First-principles data

* CaRh2As2 (P4/nmm, tetragonal): r2SCAN energy of formation -0.84 eV/atom
* BiCmBr6 (C2): r²SCAN+rVV10 energy of formation -1.41 eV/atom
* BiSb7 (Pm, monoclinic): r²SCAN+rVV10 energy of formation 0.00 eV/atom
* Y6Mg5Sn (Cmmm): r2SCAN energy of formation -0.25 eV/atom
* BaAgNbSe4 (P2_1/m, monoclinic): r²SCAN+rVV10 energy of formation -1.10 eV/atom
* YMg5Rh6 (Cmmm, orthorhombic): r2SCAN energy of formation -0.55 eV/atom
* C8H6N4OS (P-1): r²SCAN+rVV10 energy of formation 0.06 eV/atom
* RuSbP (P21/c): r2SCAN energy of formation -0.39 eV/atom